Computed values

We ran rev-vdW-DF2 on the band of the Si-O stretch of OH bonded to Si (mixed with the motion of the slab's own bonds; symmetric Si-O stretch of OH bonded to Si; 4 modes per cell) at the reacting site before the step O-H* + HfCl4 → O-HfCl3* + HCl on amorphous SiO2 with a surface OH density of 4.1 nm⁻² (A_cell = 1.5 nm²) (remark: one small patch, and a learned potential made the glass) and found that its mean internuclear distance r of the bonds taking part in the stretch is 1.633 Å.